DFT results

formula; symmetry; theory; remark; ΔEf [eV per atom]; measured
trigonal Pt1 Ru2; P-3m1; PET-OMat-S (machine-learned potential); -; 0.03; -
trigonal B2 Cd1 I8; P-3m1; DFT-LDA; doubtful: it includes the strain energy of another functional's geometry; -0.32; -
VSbO5; Amm2; SCAN; doubtful: it includes the strain energy of another functional's geometry; -1.85; -
CoAg; P4mm; DFT (PBEsol); -; 0.31; -
trigonal Cd2 O5 Sb2; P-3m1; SevenNet-l3i5 (machine-learned potential); doubtful: it includes the strain energy of another functional's geometry; -0.93; -
tetragonal Co2 Ir1 Pd2 Si5; P4mm; DFT (PBEsol); -; -0.41; -
rhombohedral N2 Ti1 Zr1; R-3m; WC; doubtful: it includes the strain energy of another functional's geometry; -1.89; -
B6AsSb5; P3m1; TPSS; -; 0.35; -
monoclinic Cd1 Hg1 S1 Te1; P2; PET-OMat-S (machine-learned potential); -; -0.26; -
tetragonal Nb1 O4 Zr1; P-4m2; DFT (PBE); doubtful: it includes the strain energy of another functional's geometry; -2.85; -
tetragonal As1 Cd2 Rb1 Se1; I-4m2; DFT (PBE); -; -0.47; -
pyrochlore Lu₂Ti₂O₇; -; DFT (PBE); doubtful: it includes the strain energy of another functional's geometry; -3.23; -
rock-salt InSe; Fm-3m; DFT-LDA; -; -0.47; InSe (phase not stated): formation enthalpy = -118 kJ/mol (powder, 298.15 K, uncertainty 13 kJ/mol, auxiliary data not documented, oxygen combustion calorimetry)
orthorhombic Cr1 F4 Mn1; Cmmm; DFT (PBEsol); -; -2.18; -
orthorhombic Ag5 In3 Sb4; Pmm2; DFT (PBEsol); -; 0.07; -
orthorhombic Si4 Ta1 Ti1; F222; DFT (PBE); doubtful: it includes the strain energy of another functional's geometry; -0.51; -